A neutral indium vacancy defect (site 4 of 5) in orthorhombic As2Ga2In5P5 (Imm2) (28-atom supercell, referenced to the pure elements) was studied in optPBE-vdW (remark: doubtful: it includes the strain energy of another functional's geometry), where its formation energy equals 3.6 eV.
Neutral interstitial hydrogen in cubic Ca6Se8Y (Fm-3m) (30-atom supercell, referenced to the pure elements) was studied in r2SCAN+D3(BJ)-ATM, where its formation energy equals -0.5 eV.